Computed values

DFT (r2SCAN) run on extra H atom at an interstitial site near the amorphous Al2O3/amorphous InGa3Zn2O8 interface, distance to interface 1 = 0.6 Å, in a-InGa3Zn2O8, CN(O) = 1 at q = +1, CN(Zn) = 1 at q = -1 (remark: one site in one model; the same calculation in HSE06 missed its lab check) finished: Hubbard U of the defect level, U_eff, with q = 0 as the middle charge state = -3.38 eV
HISS run on Si3N4/Si(111) interface with a nearby nitrogen vacancy, within a-Si3N4, 5.1 Å beyond interface 2, first shell of 3 Si (remark: one site in one model; not converged with the cell's size; the same calculation in HSE06 missed its lab check) finished: Hubbard U of the defect level, U_eff, with q = 0 as the middle charge state = -1.45 eV
DFT (r2SCAN) run on three-coordinated Si defect (2 × Si, 1 × O neighbors) near the interface of Si(001) with HfO2, 0.6 Å deep in Si, interface 2, bottom Si(001)/HfO2 interface (remark: one site in one model; the same calculation in HSE06 failed its lab check) finished: Hubbard U of the defect level, U_eff, with q = 0 as the middle charge state = 0.74 eV
HSE06 (relaxed in HSE06) run on N_O in amorphous Ga-Zn oxide (Ga:Zn = 1:1), in place of an O atom that had three Ga nearest neighbors at 1.88, 1.88 and 1.97 Å (remark: a learned potential made the glass; not checked against measurements, and a related check on crystals missed; one site in one model) finished: U_eff = 0.36 eV
HSE06 (relaxed in HSE06) run on N on O's site in amorphous InGaZnO4, at an O site originally bonded to Ga at 1.86 Å, In at 2.17 Å, Zn at 2.18 Å, Zn at 2.19 Å (remark: a learned potential made the glass; not checked against measurements, and a related check on crystals missed; one site in one model) finished: U_eff = -0.27 eV
TASK run on H interstitial at the SiO2/Si0.75Ge0.25(110) interface (Si0.75Ge0.25 strained to Si), distance to interface 2 = 5.2 Å, in a-SiO2, CN(O) = 1 at q = +1, CN(Si) = 1 at q = -1 (remark: one site in one model; the same calculation in HSE06 missed its lab check) finished: Hubbard U of the defect level, U_eff, with q = 0 as the middle charge state = -0.81 eV
hybrid DFT (HSE06) run on N_O in amorphous In-Ga oxide (In:Ga = 1:1), site: O, original bonds: O–Ga 1.90 Å, O–Ga 1.92 Å, O–In 2.24 Å (remark: a learned potential made the glass; not checked against measurements, and a related check on crystals missed; a single hole may be bound too weakly; one site in one model; may include the glass's own relaxation; includes a lasting rearrangement of the glass) finished: U_eff = -0.38 eV
hybrid DFT (HSE06) run on N_O in amorphous In-Ga-Zn-O (In:Ga:Zn = 4:1:1), O site originally coordinated by Zn (2.02 Å) and three In (2.16, 2.16 and 2.39 Å) (remark: a learned potential made the glass; not checked against measurements, and a related check on crystals missed; a single hole may be bound too weakly; one site in one model) finished: U_eff = 0.16 eV
hybrid DFT (HSE06) run on Si vacancy near the SiO2/Si(001) interface (model 3), Si side of interface 2, 4.8 Å in, site bound to 4 Si (remark: one site in one model; a nearby site is lower; a lower state of another sort isn't counted; the defect moves or rebonds away from this site; the carrier is trapped on other atoms nearby; not converged with the cell's size; this method missed its lab check) finished: Hubbard U of the defect level, U_eff, with q = -1 as the middle charge state = 0.80 eV
hybrid DFT (HSE06) run on N_O in amorphous In-Ga oxide (In:Ga = 1:2), where the host O had one 1.82 Å bond to Ga and two bonds to In of 2.10 and 2.21 Å (remark: a learned potential made the glass; not checked against measurements, and a related check on crystals missed; a single hole may be bound too weakly; one site in one model) finished: U_eff = 0.67 eV
DFT (r2SCAN) run on interstitial O in amorphous Ga-Zn-O with an Ga/Zn atomic ratio of 5/1, at a site where it rests at charge 0 as a peroxide ion, with O bonded to Ga at 1.82 Å, and O bonded to Zn at 1.92 Å, Ga at 1.92 Å (remark: a learned potential made the glass; not checked against measurements, and a related check on crystals missed; a single hole may be bound too weakly; one site in one model) finished: U_eff = 0.20 eV
DFT (r2SCAN) run on interstitial O in amorphous In-Ga-Zn oxide (In:Ga:Zn = 2:1:3), at a site where it rests at charge 0 as a peroxide ion, with O bonded to Zn at 2.01 Å, Zn at 2.01 Å, Zn at 2.05 Å, and O bonded to Zn at 1.92 Å, In at 2.20 Å (remark: a learned potential made the glass; not checked against measurements, and a related check on crystals missed; a single hole may be bound too weakly; one site in one model) finished: U_eff = -0.29 eV